Calculated properties

Within HSE06, interstitial H near the a-Al2O3/a-Si3N4 interface (2.3 Å inside a-Si3N4 from interface 2, coordinated by 1 N (q = +1) or by 1 Al and 1 Si (q = -1)) (remark: one site in one model; a metastable level; the H stays a proton, with its electrons on the stack's own atoms; this method missed its lab check) is found to have a transition level above valence band of amorphous Si3N4 (+1/0) of 3.73 eV, a transition level below conduction band of amorphous Si3N4 (+1/0) of 0.71 eV, a transition level above valence band of amorphous Al2O3 (+1/0) of 5.87 eV and a transition level below conduction band of amorphous Al2O3 (+1/0) of -0.43 eV.